Calculated properties

Compound  Case  Theory  Remark  Result
a free-standing (001) film of 6 cation layers cut from polar orthorhombic (Pca21) HfO2  polar axis c, with 1 × (NH2⁻ added on the positive face and H⁺ added on the negative face) per 26 Å² cell  HSE06 on r²SCAN+rVV10 geometries  this method missed its lab check; sensitive to the arrangement of H; the k-mesh can miss a band edge  E_vac − E_VBM(bulk) at the positive polar surface 6.28 eV; ionization energy from the bulk VBM at the negative polar surface 7.55 eV
the gas-phase reaction Sn(iPr)4 → Sn(iPr)3 + iPr  -  ωB97M-V//PBE0-D3(BJ)  -  bond dissociation enthalpy, ΔH_298 256.6 kJ mol⁻¹; reaction free energy at 298 K and 1 bar 195 kJ mol⁻¹; reaction free energy at 500 K and 1 bar 152 kJ mol⁻¹; reaction free energy at 700 K and 1 bar 109 kJ mol⁻¹
bare Mo(110)  ordered monolayer of the alcohol C12H26O (R-OH → RO* + ½ H2, R = dodecyl), 4.77 molecules per nm², 1 per cell  rev-vdW-DF2  this kind of calculation missed its lab check; such tilts were far too large  chain tilt θ_t away from the perpendicular to the surface 33 deg
reaction Ti(N(CH3)2)3(Cp)* → Ti(N(CH3)2)3* + (Cp)* on Al-terminated Al3Ti(110)  -  optB88-vdW//rev-vdW-DF2  the same calculation in rev-vdW-DF2 missed its lab check; the barrier may be too low, as DFT didn't follow the whole path; DFT didn't follow the whole path  E_a from the adsorbed reactant 1.14 eV; apparent activation barrier, referenced to the gas-phase reactant -0.09 eV
polar orthorhombic (Pca21) ZrO2 with Sr on 3.12% of the cation sites and compensating vacancies on 1.56% of the O sites  (111) film, +1% epitaxial strain, one Zr31SrO63 SQS supercell  HSE06 on r²SCAN+rVV10 geometries  not checked against measurements  calculated E_gap (counting any defect levels) 5.1 eV
gas-phase dissociative ionization e⁻ + InCl2(SMe) → InCl(SMe) + Cl⁺ + 2 e⁻  -  PBE0-D3(BJ)//ωB97X-D3(BJ)  not checked against measurements  thermochemical threshold at 0 K 16.68 eV
one Pt atom on a substrate-free 1H-NbS2 single layer with an isolated S vacancy in the upper atomic plane of S  -  r²SCAN+rVV10 on rev-vdW-DF2 geometries  this method missed its lab check; noisy, as this method makes the sheet falsely magnetic  adsorption energy at the most stable site, relative to the isolated atom (positive = bound) 5.91 eV; transition-state energy relative to the isolated atom, for passage through the sheet -3.46 eV; energy of the lowest-energy site referenced to the adatom on the pristine sheet -1.97 eV; energy at the through-sheet saddle point with respect to an adatom on the defect-free sheet 0.48 eV
tetragonal (P42/nmc) phase of HfO2 with cation-site Ta on 12.5% of cation sites and anion-site N on 6.25% of anion sites  relaxed lattice parameters and positions (zero stress), one Hf28Ta4O60N4 SQS, no configurational averaging  PBEsol  the same calculation in r2SCAN+rVV10 missed its lab check; the tetragonal cell is distorted, and is tetragonal only on average  direction-averaged clamped-strain static permittivity 32.7; lowest principal clamped static permittivity ε^S 20.3; intermediate principal static dielectric constant at constant strain 37.0; maximum principal value of the clamped static dielectric tensor (constant strain) 40.8